With rev-vdW-DF2, we obtain for a two-dimensional crystal of SiAsS (P-1, No. 2) (1 layer) an electron effective mass m* of 0.28 m0.

With DFT (r2SCAN), we obtain for half-Heusler RuVSb a calculated VBM–CBM gap of 0.45 eV.

With SevenNet-0 (machine-learned potential), we obtain for a neutral Se vacancy (site 3 of 3) in Zn6SSe5 (Pmm2) (24-atom cell, from the pure elements) a ΔEf of 3.62 eV.

With hybrid DFT (HSE06), we obtain for a (001) film of Rh2Ni3 (about 13 Å thick ({110} on the underlying cubic axes), with Co for the outermost Ni) a calculated VBM–CBM gap of 0.00 eV.

Calculations on the (11-20) surface of Mn2Rh3Ge (P-3m1) (8.5 Å film) with DFT-PBEsol yield an E_surf of 2.03 J/m^2.

With DFT (r2SCAN), we obtain for the (100) surface of Fe3Ir8 (C2/m) (8.1 Å film) a magnetic moment of 0.96 μ_B/atom.

Calculations on substitutional W on the Ta site (16-fold site) in Co7Nb3Ta3 (R3m, No. 160) (1 in 12) with DFT-PBEsol yield a ΔE_sub of 0.55 eV.

With DFT-PBEsol, we obtain for substitutional Sb on the Hg site (site 3 of 3) in ordered Mg0.125Cd0.5Hg0.375S (P3m1, No. 156) (1 in 9) a ΔE_sub of 1.35 eV.

Calculations on substitutional Nb on the Zr site (next to 6 P) in Zr4P3S (R-3m, No. 166) (1 in 16) with DFT (r2SCAN) yield an average nearest-neighbor distance at the 6-coordinate dopant site of 2.607 Å.

Calculations on Au2InSb (100) (Pmmn, No. 59) (8.8 Å film) with r2SCAN+rVV10 (remark: doubtful: it includes the strain energy of another functional's geometry) yield an E_surf of 0.88 J/m^2.

With WC, we obtain for In2GeS (110) (I-42d, No. 122) (8.5 Å film) (remark: doubtful: it includes the strain energy of another functional's geometry) an E_surf of 0.49 J/m^2.

With DFT-PBEsol, we obtain for Pd5AuCu4 (Amm2) (remark: doubtful: the cell and its end members may not have kept one structure) a formation energy referenced to the I4/mmm phases of Au3Cu2 and Pd3Cu2 of -27.48 meV atom⁻¹.

With hybrid DFT (HSE06), we obtain for substitutional Al on the Si site in B20 NiSi (P2_13, No. 198) (1 in 16) a ΔE_sub of -1.14 eV.

Calculations on PbGeN6Br2 (Pm, No. 6) with DSH yield a calculated VBM–CBM gap of 3.71 eV.

With DFT-PBEsol, we obtain for a neutral missing Si atom (site 1 of 4) in Sn7Ge3Si4 (P1, No. 1) (42-atom cell, from the pure elements) (remark: doubtful: a label or description may not fit the structure that was computed) a ΔEf of -0.67 eV.

With hybrid DFT (HSE06), we obtain for a (001)-cut slab of PbLiCsSe2 (about 10 Å thick (on the ordered crystal's own axes), with Tl for the outermost Cs) an electron affinity of 3.41 eV.

Calculations on substitutional Re on the Cu site in chalcopyrite CuBS2 (10% Re) with sX-LDA (remark: doubtful: differences from other cells or methods may come from unequal k-meshes, smearings or other settings) yield a highest spin magnetic moment among all atomic sites of 1.852 Bohr magnetons.

With hybrid DFT (HSE06), we obtain for CuGeP2 (I-42d) a calculated VBM–CBM gap of 0.00 eV.

With DD-r2SCANH, we obtain for Hg substituting for Cd in Cu2CdSiS4 (Pmn21) (1 in 4) a calculated largest Eg near the Fermi energy of 2.214 eV and a calculated gap between the highest occupied and lowest unoccupied levels of 2.214 eV. In experiments on undoped Cu2CdSiS4 (orthorhombic, Pmn21), the band gap is 2.45 eV.

With DFT-PBEsol, we obtain for a neutral F vacancy (site 1 of 2) in CsH4AlO2F4 (C2/c) (24-atom cell) a net spin magnetisation per cell of 1 Bohr magnetons and a highest spin magnetic moment among all atomic sites of 0.047 Bohr magnetons.

Calculations on HgCs4P2 (11-20) (R-3m, No. 166) (6.1 Å film) with DFT-PBEsol yield an ionisation energy of 1.68 eV.

Calculations on substitutional Pt on the Ir site in ZnNi8Ir2 (C2/m, No. 12) (1 in 6) with r2SCAN+rVV10 (remark: doubtful: it includes the strain energy of another functional's geometry) yield a ΔE_sub of -0.07 eV.

With r2SCAN+rVV10, we obtain for substitutional Sc on the Nb site in B-Nb2O5 (1 in 8) (remark: doubtful) a calculated largest Eg near the Fermi energy of 1.891 eV. In the lab, undoped Nb2O5 (U3O8 type) shows a band gap of 3.3 eV.

Calculations on the (11-20) surface of In2GaNSb2 (P3m1) (8.2 Å film) with r2SCAN+D3(BJ)+SOC yield an ionisation energy of 4.71 eV.